formula  case  theory  remark  ionization potential [eV]
arsenic triselenide  two-dimensional structure, uniaxial strain of -1.2% in the sheet plane, transverse to the shortest primitive vector  r2SCAN  -  5.38
AsI3  sheet, +1% biaxial strain in its plane  PBE+D3(BJ)  -  6.25
ZnBi2Te4  sheet  PBEsol  -  5.12
W2S3Se  sheet  LDA  doubtful  5.58